When cyclo[CH(O)CHCHCHCH]* + O* → cyclo[CCH(O)CHCHCH]* + OH* on Ru(10-15) is calculated with harmonic transition-state theory on rev-vdW-DF2 (remark: this method missed its lab check on barriers), the base-10 logarithm of the per-site forward rate constant in s⁻¹ at 200 °C and unit coverages is -1.8, the base-10 logarithm of the per-site forward rate constant in s⁻¹ at 300 °C and unit coverages is 0.9, the base-10 logarithm of the per-site forward rate constant in s⁻¹ at 400 °C and unit coverages is 2.7 and the log10 kb (s⁻¹ per site, unit coverages) at 300 °C is 2.6.